Calculated properties

r2SCAN meta-GGA predicts that Y<sub>3</sub>Cu<sub>2</sub>Al<sub>7</sub> [R-3m, No. 166] has a net magnetization of 0.00 μB per atom.
r2SCAN meta-GGA gives Zr<sub>4</sub>GeSi<sub>3</sub> [P2<sub>1</sub>/m, No. 11] a G-modulus of 93 GPa and a tensile modulus of 230 GPa.